trigonal TmAgTe₂ (thulium silver telluride) [P3̄m1, trigonal] by HSE06 (remark: 4f levels left out) → calculated E_gap 1.18 eV
Ti7VO16 [Immm] by r2SCANh → magnetic moment 0.00 μB/atom
Ca2ZnO3 [Cmc21], neutral Zn vacancy, Zn-rich by r2SCAN → formation energy E_f 5.42 eV
RbNi2F6 [Fd-3m] by r2SCAN → ρ 4.18 g/cc, energy above the convex hull of competing phases -4 meV per atom, cohesive energy E_c 4.08 eV per atom, total density of states (TDOS) at E_F 0.18 per eV per atom
Mg2GeSiN4 [Pmn21] by HSE06 → HSE06 minimum same-k energy spacing from the lowest conduction band to the next near the conduction band minimum (up to 5 eV) 1.71 eV
monoclinic LaBi₃Te₆ (lanthanum bismuth telluride) [P2₁/m, monoclinic], (100) surface plane by r2SCAN → E_surf 0.25 J/m2
cubic ordered Mg₀.₇₅Zn₀.₂₅Te [P4̄3m, cubic], start: HSE06 by GW (G₀W₀@HSE06) → calculated E_gap 3.59 eV
tetragonal NiMn₂N₂ (nickel manganese nitride) [I4/mmm, tetragonal], neutral nitrogen vacancy by r2SCAN → total magnetic moment difference (cell with one vacancy minus perfect cell) 2.76 μB
cubic CaPb₁₅Te₁₆ (calcium lead telluride) [Im3̄m, cubic] by HSEsol → calculated E_gap 1.06 eV
Ba2InOsO6 [Fm-3m], (001) surface, on: cation by r2SCAN → cation-site CO adsorption energy -0.38 eV
monoclinic Ca-Cu-Sn compound CaCu₂Sn₂(100) surface [C2/m, monoclinic] by r2SCAN → E_surf 0.79 J/m2
tetragonal Hg₂SiS₄ [I4̄, tetragonal] by r2SCAN+rVV10 → ρ 5.84 g/cc, energy above the convex hull of competing phases 7 meV per atom, cohesive energy E_c 3.09 eV per atom